{"compound": "pyrochlore La2Zr2O7", "system": "zinc substituting for zirconium (Zn(Zr)), 1 in 8", "method": "PBEsol", "M_tot per cell [μB]": 2, "largest local magnetic moment (spin contribution) [μB]": 0.251}
{"compound": "UB2C", "space_group": "R-3m", "method": "LDA", "electronic DOS in a window of about ±0.4 eV centered on the Fermi energy [states/eV per atom]": 1.050, "spin polarization around the Fermi energy [%]": 23.48, "largest local magnetic moment (spin contribution) [μB]": 1.291}
{"compound": "Hg2NbF6", "space_group": "P-31m", "system": "(10-10) surface, 13.0 Å film", "method": "HSE06", "vacuum work function [eV]": 6.31}
{"compound": "Rb2KCoH6", "space_group": "Fm-3m", "system": "Cs substituting for Rb, 1 in 8", "method": "DSH", "calculated largest energy gap near the Fermi level [eV]": 6.948, "calculated energy separation between the highest filled and lowest empty states [eV]": 6.948}
{"compound": "Ni3In4", "space_group": "C2/m", "system": "(110) surface, 11.6 Å film", "method": "HSE06", "calculated energy band gap [eV]": 0.00}
{"compound": "Cu2NiSnO4", "space_group": "P2/m", "system": "neutral oxygen interstitial (O(i)), 32-atom cell, from the pure elements", "method": "HSE06", "remark": "doubtful: it includes the strain energy of another functional's geometry", "defect formation enthalpy ΔH_f [eV]": 0.42}
{"compound": "NiBF5", "space_group": "C2/c", "system": "Cl substituting for F (site 1 of 3), 1 in 20", "method": "PBEsol", "remark": "not the ground state", "substitution energy E_sub [eV]": 1.83}
{"compound": "Mg3MnN3", "space_group": "Cmcm", "system": "carbon substituting for nitrogen (C(N)) (6-fold site), 1 in 12", "method": "MVS", "M_tot per cell [μB]": 1, "largest local magnetic moment (spin contribution) [μB]": 2.036}